Simulation summary

1. D022 VAl3 (I4/mmm), +6.75% shear strain between [100] and [001]: hybrid DFT (HSE06) calculated E$_g$ 0.00 eV